First-principles data

Compound & Space group & Functional & Result \\
\hline
NaCu9 & P4/nmm & r2SCAN & B$_0$ 51 GPa \\
Ti$_3$Ba$_2$O$_8$ & Pmmn & r2SCAN for the defects, against the other code's G0W0 band edges & n-type Fermi-level limit below the G₀W₀ conduction band edge -0.21 eV \\
Mo$_{24}$N$_{13}$ & Pm & r2SCAN & volume 11.8 Å³/atom \\
CrCoO$_4$ & R$\bar{3}$ & r2SCAN+U+rVV10 & maximum local magnetic moment 2.45 μ_B; μ_0M_s 0.00 T; E(lowest non-FM order) − E(FM) -17 meV per magnetic atom \\
AlSF & P$\bar{6}$m2 & r2SCAN & volume 16.8 Å³/atom \\
MgSi$_2$B$_{12}$ & Cm & HSE06 & computed band gap E$_g$ 1.59 eV \\
ordered AuIn$_{0.5}$Al$_{1.5}$(0001) slab & R$\bar{3}$m & r2SCAN & surface energy per unit area 0.74 J m⁻² \\
Ca3Ge7Si5O27 & P1 & HSE06 & magnetic moment per atom 0.00 μB/atom \\